Computed values

We ran PET-OMAD-S (machine-learned potential) on Sc2Cu4Al3Ga3 (P6/mmm, No. 191) ((2+2) SL) and found that its E_form is -0.3 eV atom⁻¹. We ran r2SCAN on Co2CuPtNi2Si6 (Pm, No. 6) ((1+1) SL) and found that its E_form is -0.3 eV atom⁻¹.